First-principles data

| formula | space group | functional | elastic modulus c11 [GPa] | elastic modulus c12 [GPa] | elastic modulus c13 [GPa] | elastic modulus c22 [GPa] | elastic modulus c23 [GPa] | elastic modulus c33 [GPa] |
|---|---|---|---|---|---|---|---|---|
| GaAu₂Ca₂ | Immm | DFT (r2SCAN) | 100 | 75.6 | 43.5 | 75.1 | 43.5 | 84.8 |